First-principles data

| crystal | space group | system | functional | remark | result |
|---|---|---|---|---|---|
| rhombohedral alite (Ca3SiO5) | - | - | r²SCAN | - | calculated VBM–CBM gap 4.29 eV |
| sapphire (Al2O3) | - | complex formed by a Cu interstitial defect and Zn at the Al position (Cu_{i}–Zn_{Al}) | r²SCAN | the host may rearrange around Zn_Al–Cu_i(-2); Zn_Al–Cu_i can rearrange into a lower defect; the host may rearrange around Cu_i(-1) | association energy for (Zn_{Al}-Cu_{i})^{2-} formed from Zn_{Al}^{-} + Cu_{i}^{-} (> 0 is attractive) 0.10 eV |
| Nb2P4O15 | P21, monoclinic | - | r2SCAN with HSE06 band edges | only lower bounds | p-type Fermi-level pinning energy relative to the valence band maximum 2.06 eV; n-type doping limit below the CBM 0.35 eV |
| indium gallium zinc oxide InGaZnO4 | P2/m, monoclinic | complex formed by a H interstitial defect and Sn at the In position (H_{i}–Sn_{In}), an ordered alloy | HSE | at or just beyond a band edge in HSE06 | ε(0/2+) − Ev 3.24 eV; Ec − ε(0/2+) -0.26 eV |
| B-Nb2O5 | - | O vacancy defect (Vac_{O}), site 8f at 0.11 0.45 0.97 | DD-RSH-CAM | further charges may be stable | photoluminescence linewidth at 300 K for recombination of a valence-band hole with the defect in charge state +1 0.76 eV |
| erbium rhodium silicide Er2Rh3Si | R-3m, rhombohedral | (01-12) surface, terminated by a half layer of RhSi, with Er beneath | r²SCAN | - | mean of the two principal surface stresses (tension positive) 2.4 N/m |
| SnMo6Se8 Chevrel phase(10-11) surface | - | Sn-terminated, with Se beneath and, on the other side, Se-terminated, with MoSe beneath | r²SCAN | - | mean surface excess energy per unit area 0.33 J/m^2; azimuthally averaged mean surface stress (tensile > 0) 0.2 N/m |
| 4H-SrMnO3(10-11) surface | P63/mmc, hexagonal | terminated by O (out of SrO3), with Sr beneath, from the bulk band edges | r2SCAN+U | - | ionisation energy 5.40 eV |
| Sc3SbO7(001) surface | C2221, orthorhombic | terminated by 2 O, with ScSb beneath, from the bulk band edges | r²SCAN | - | ionisation energy 6.72 eV |
| double perovskite Ba2YSbO6(110) surface | - | terminated by 2 O, with Ba2YSbO2 beneath | r²SCAN | - | ESS − EV (filled surface states) 0.61 eV; bulk CBM minus lowest unoccupied surface-state energy 1.54 eV; mean of the two principal surface stresses (tension positive) -0.2 N/m |
| Rb2Li2GeO4(001) surface | P-1, triclinic | Rb-terminated, with O beneath, from the bulk band edges | r²SCAN | - | E_vac − E_CBM -0.63 eV |
| cubic Pb2MgWO6(110) surface | - | terminated by 2 O, with Pb2MgWO2 beneath | r²SCAN | - | surface relaxation Δz of the outer O atoms (relative to the slab center, outward positive) 0.01 Å |
| FePd3Pt4 | I4/mmm | (114) surface, ending in FePd3Pt4 over FePd3Pt4 | r²SCAN | - | magnetic moment within the atomic spheres of the uppermost Pt atoms 0.30 Bohr magnetons; magnetic moment within the atomic spheres of the uppermost Pd atoms 0.25 Bohr magnetons; magnetic moment within the atomic spheres of the uppermost Fe atoms 3.59 Bohr magnetons |
| Ta2RuPtSn2 intermetallic | I-42d, tetragonal | H interstitial defect (H_{i}) | r2SCAN with HSE06 band edges | - | ε(-/+) − Ev 1.25 eV; Ec − ε(-/+) 0.20 eV |
| Sr2SnO4 | Cmce | Sn on Sr's site, in the growth that favours it most | r2SCAN with HSE06 band edges | further charges may be stable | formation energy at the VBM for charge state +2 -3.28 eV; formation energy at the VBM for charge state +1 -0.51 eV; formation energy at the VBM for charge state 0 1.55 eV |
| CaMgSi2O6 | C2/c, monoclinic | Si on the Mg site (Si_{Mg}) | HSE | further charges may be stable | ε(0/2+) − Ev 4.71 eV; Ec − ε(0/2+) 1.79 eV |
| Zn2SnGeP4(101) surface | I-4, tetragonal | terminated by a half layer of P, with Zn, P and Ge beneath, from the bulk band edges | r²SCAN | - | ionisation energy 5.09 eV |
| sinoite (Si2ON2) | - | - | r2SCAN with HSE06 band edges | - | p-type Fermi-level pinning energy relative to the valence band maximum 1.36 eV; n-type doping limit below the CBM 1.34 eV |
| alpha-Ca(BH4)2(001) surface | Fddd, orthorhombic | terminated by 2 H, with BH2 beneath, from the bulk band edges | r²SCAN | - | ionisation energy 7.81 eV |
| Fe5CoAl6 | P2/m | (011) surface, ending in half a plane of Fe over Al and Fe and, on the other side, ending in half a plane of Fe over Al | r²SCAN | - | mean surface excess energy per unit area 2.22 J/m^2; azimuthally averaged mean surface stress (tensile > 0) 1.4 N/m |
| Au3In intermetallic | Pmmn, orthorhombic | (010) surface, AuIn-terminated, with 2 Au beneath and, on the other side, terminated by 2 Au, with AuIn beneath | r²SCAN | - | mean surface excess energy per unit area 0.77 J/m^2; azimuthally averaged mean surface stress (tensile > 0) -0.2 N/m |
| aluminum molybdenum oxide AlMoO4 | Cmmm, orthorhombic | (311) surface, O-terminated, with O and AlMo beneath | r2SCAN+U | - | ESS − EV (filled surface states) 0.40 eV; mean of the two principal surface stresses (tension positive) 1.6 N/m |
| Ba2InGaO5 | Imma | (011) surface, ending in half a plane of In over O | r²SCAN | - | E_surf 1.11 J/m^2 |
| Ni2W(CN)8(112) surface | I4/mcm, tetragonal | C2N2-terminated, with Ni2W2 beneath, from the bulk band edges | HSE | - | E_vac − E_CBM 2.57 eV |